Compound  Functional  Remark  Thermochemical threshold energy at 0 K [eV]
gas-phase dissociative ionization e⁻ + SnCl3(OtBu) → SnCl2(OtBu)⁺ + Cl + 2 e⁻  B2GP-PLYP-D3(BJ)//ωB97X-D3(BJ)  not checked against measurements  11.51